{"formula": "tetragonal HfMnNiZn2Ge4", "sg": "P-4m2", "xc": "DFT (r2SCAN)", "net spin moment [μB per atom]": 0.2}